Task: estimate the DFT (PBE) result for C-type scandium oxide.
Answer: formation energy -3.56 eV per atom
When it is measured, the formation enthalpy is -1909.9 kJ/mol (298 K).

Q: What does r2SCAN meta-GGA give for CdHg5S6 [Pm] (remark: doubtful: it includes the strain energy of another functional's geometry)?
A: The formation energy is -0.32 eV per atom.

Q: What does DFT (PBEsol) give for Ta2NbMoCo8 [P3m1] (remark: doubtful: it includes the strain energy of another functional's geometry)?
A: The formation energy is -0.16 eV per atom.

Task: estimate the DFT (PBEsol) result for WRuO4 [P-42_1m].
Answer: formation energy -1.69 eV per atom

Task: estimate the DFT (PBEsol) result for CsHSO4 [P21/c].
Answer: formation energy -1.69 eV per atom
As measured, it has a formation enthalpy of -1158.1 kJ/mol, or -1.7147 eV/atom (298 K).

Q: What does PET-OMat-S (machine-learned potential) give for NiTi [I4/mmm]?
A: The formation energy is -0.37 eV per atom.
As measured, NiTi (phase not stated) has a formation enthalpy of -16.05 kcal/mol (298 K).

Task: estimate the DFT-LDA result for titanium orthosilicate [F-43m].
Answer: formation energy -3.10 eV per atom

Task: estimate the PBE+D3(BJ) result for aluminum thiophosphate [P222].
Answer: formation energy -0.64 eV per atom